First-principles data

crystal	space group	case	experimental value	functional	remark	result
CdBeF4	I41/a	temperature: 300	-	Boltzmann equation in PET-MAD, on a structure that the potential relaxed and DFT didn't	-	mean lattice thermal conductivity at 300 K by the Boltzmann equation in a learned potential 3.48 W/(m K); lattice thermal conductivity in its best direction at 300 K by the Boltzmann equation in a learned potential 4.08 W/(m K); lattice thermal conductivity in its worst direction at 300 K by the Boltzmann equation in a learned potential 2.30 W/(m K); ratio of the best direction's lattice thermal conductivity to the worst's at 300 K by the Boltzmann equation in a learned potential 1.77; mean lattice thermal conductivity with one isotope of each element at 300 K by the Boltzmann equation in a learned potential 3.50 W/(m K); mean width of the phonons, as a share of their frequency, at 300 K by the Boltzmann equation in a learned potential 2.9 %
ScCo2Ge2	I4/mmm	wavelength: 633, thickness: 10	-	GGA-PBEsol	-	least plasma energy over polarisations 3.09 eV; ratio of the second-greatest to the greatest of the three principal plasma energies 0.64; reflectance at 633 nm 44 %; plasmonic quality −ε1/ε2 at 633 nm 0.00; lightness L* 71; redness a* 4
LaY	R-3m	-	LaY (phase not stated): superconducting temperature 1.7 K	anisotropic Eliashberg theory in PBEsol	-	superconducting temperature by anisotropic Eliashberg theory 3.1 K
Al2O3	Pbcn	-	Al2O3 (corundum, R-3c): bulk modulus 253 GPa (adiabatic)	r²SCAN	-	bulk modulus 256 GPa
Cs2YbF4	I4/mmm	-	-	r²SCAN	the magnetic order is undecided	magnetic moment 0.01 μB per atom
LuCoIn5	P4/mmm	-	-	r²SCAN	-	magnetic moment 0.00 μB per atom
NaZnP	P4/nmm	-	-	r²SCAN	-	volume 18.6 Å³ per atom
Li2NiH2	I4/mmm	-	-	r²SCAN	the magnetic order is undecided	magnetic moment 0.03 μB per atom